DFT results

* non-crystalline SiO2 carrying 4.1 Si-CH3 terminations per nm² of surface, intact adsorbed Hf(NEtMe)4, surface coverage 0.69 nm⁻²: r2SCAN on r2SCAN+rVV10 geometries (remark: one small patch, and a learned potential made the glass) vacuum-level shift upon adsorption (vs. the adsorbate-free surface) 0.11 eV